TaRuNiZn [F-43m] by SevenNet-l3i5 (machine-learned potential) → bulk modulus B0 209 GPa
Cr2InB2 [Cmmm] by SevenNet-l3i5 (machine-learned potential) → bulk modulus B0 169 GPa
Ir2CuZn [P4mm] by r²SCAN+rVV10 → bulk modulus B0 222 GPa
cubic Zn3BeS4 [P-43m] by PET-OMat-S (machine-learned potential) → bulk modulus B0 74 GPa
CaAuZn3 [I4mm] by PET-OMat-S (machine-learned potential) → bulk modulus B0 59 GPa
orthorhombic ordered TiPTe0.5Se0.5 [Imm2] by PET-OMat-S (machine-learned potential) → bulk modulus B0 93 GPa
CsKO [R3m] by MACE-MPA-0 (machine-learned potential) (remark: doubtful: it relaxed to a cell whose proportions differ from the given one's by over 8%) → bulk modulus B0 8 GPa
cubic FeAlSr2O6 [Fm-3m] by GGA-PBEsol (remark: not the ground state) → bulk modulus B0 180 GPa